Q: What does GGA-PBEsol give for Cᵢ in Ni (in the lowest form on its migration path)?
A: The local magnetic moment on the solute atom is 0.0 Bohr magnetons and the difference in total spin moment between the defective and perfect supercells, M(defect) − M(perfect) is -3.1 Bohr magnetons.

Q: What does GGA-PBEsol give for Ta_Fe in bcc Fe in #229?
A: The local magnetic moment on the solute atom is -0.3 Bohr magnetons and the difference in total spin moment between the defective and perfect supercells, M(defect) − M(perfect) is -3.3 Bohr magnetons.